Calculated properties

At the r²SCAN level, neutral antisite Bi on the I sublattice (Bi<sub>I</sub>) in YbBi<sub>2</sub>O<sub>4</sub>I (space group P4/mmm, no. 123) (calculated in a cell of 32 atoms) shows an average nearest-neighbor outward relaxation at the defect site of 0.008 angstrom and a largest displacement of a host atom of 0.031 angstrom.
According to r²SCAN, a neutral vacancy on the Zn sublattice (V<sub>Zn</sub>) in Pt<sub>6</sub>ZnSb (space group Fm-3m, no. 225) (calculated in a cell of 32 atoms) has an average nearest-neighbor outward relaxation at the defect site of -0.016 angstrom and a largest displacement of a host atom of 0.016 angstrom.
According to r²SCAN, a neutral iodine-on-bromine antisite defect in Rb2PdI2Br4 (space group I4/mmm) (calculated in a cell of 36 atoms) has an average nearest-neighbor outward relaxation at the defect site of 0.043 angstrom and a largest displacement of a host atom of 0.124 angstrom.
At the r²SCAN level, a neutral Ga vacancy (site 2 of 2) in Ga2AlSb3 (space group P63mc) (36-atom cell) shows an average nearest-neighbor outward relaxation at the defect site of -0.273 angstrom and a largest displacement of a host atom of 0.287 angstrom.
At the r2SCAN+D3(BJ) level, neutral antisite Zn on the Cd sublattice (Zn<sub>Cd</sub>) in CdSnZnO<sub>3</sub> (space group P2<sub>1</sub>/m, no. 11) (calculated in a cell of 24 atoms) shows an average nearest-neighbor outward relaxation at the defect site of -0.212 angstrom and a largest displacement of a host atom of 0.262 angstrom.
At the r²SCAN level, a neutral vacancy on the Ta sublattice (V<sub>Ta</sub>) in TaNbRu<sub>4</sub>Co<sub>2</sub> (space group P4/mmm, no. 123) (calculated in a cell of 32 atoms) shows an average nearest-neighbor outward relaxation at the defect site of -0.087 angstrom and a largest displacement of a host atom of 0.117 angstrom.
According to GGA-PBEsol, a neutral vacancy on the Ge sublattice (V<sub>Ge</sub>) in Mg<sub>2</sub>RhAl<sub>4</sub>Ge<sub>2</sub> (space group C2/m, no. 12) (calculated in a cell of 36 atoms) has an average nearest-neighbor outward relaxation at the defect site of -0.089 angstrom and a largest displacement of a host atom of 0.199 angstrom.
At the r²SCAN level, a neutral vacancy on the O sublattice (V<sub>O</sub>) (next to 4 Cd and 2 Zn) in Cd<sub>3</sub>ZnO<sub>4</sub> (space group Cmmm, no. 65) (calculated in a cell of 32 atoms) shows an average nearest-neighbor outward relaxation at the defect site of -0.021 angstrom and a largest displacement of a host atom of 0.234 angstrom.
At the r²SCAN level, neutral antisite Au on the Na sublattice (Au<sub>Na</sub>) in Na<sub>3</sub>AuIn<sub>2</sub> (space group Fd-3m, no. 227) (calculated in a cell of 24 atoms) shows an average nearest-neighbor outward relaxation at the defect site of -0.105 angstrom and a largest displacement of a host atom of 0.233 angstrom.
At the r²SCAN level, a neutral vacancy on the Ge sublattice (V<sub>Ge</sub>) in Y<sub>3</sub>AgAl<sub>3</sub>Ge<sub>2</sub> (space group P31m, no. 157) (calculated in a cell of 27 atoms) shows an average nearest-neighbor outward relaxation at the defect site of -0.027 angstrom and a largest displacement of a host atom of 0.077 angstrom.
At the r²SCAN level, a neutral vacancy on the Ti sublattice (V<sub>Ti</sub>) in Ti<sub>2</sub>Pd<sub>5</sub> (space group P-1, no. 2) (calculated in a cell of 28 atoms) shows an average nearest-neighbor outward relaxation at the defect site of -0.027 angstrom and a largest displacement of a host atom of 0.142 angstrom.
According to r²SCAN, neutral antisite Ag on the Mg sublattice (Ag<sub>Mg</sub>) in MgAgZn<sub>2</sub>Se<sub>4</sub> (space group I-42m, no. 121) (calculated in a cell of 32 atoms) has an average nearest-neighbor outward relaxation at the defect site of 0.020 angstrom and a largest displacement of a host atom of 0.071 angstrom.